Calculated properties

With LAK on r2SCAN geometries, we obtain for an O atom (bonded to 2 Ga and 1 Zn; 2.88 Å from the defect) at interstitial H (charge +1; as a hydroxyl; nearest metals Ga at 2.3 Å, Ga at 2.7 Å, In at 2.8 Å, Zn at 2.9 Å and In at 3.0 Å) in amorphous phase of InGaZnO4 (3 K/ps quench) (remark: such values missed their lab check; a learned potential made the glass; includes a lasting rearrangement of the glass; the sign means little, as η is near 1) a NQCC C_Q for ¹⁷O of 5.70 MHz.